DFT results

Task: estimate the B3LYP-D4/C-PCM with 12 explicit outer waters result for [NbF5(OH)]⁻ dissolved in water (octahedral, singlet).
Answer: ⟨d(Nb–F)⟩ 1.958 angstrom, mean niobium–oxygen distance for coordinated OH⁻ 1.815 angstrom, number of H-bonds donated by the solute to the outer waters 1 and number of solute–outer water hydrogen bonds with the solute as acceptor 5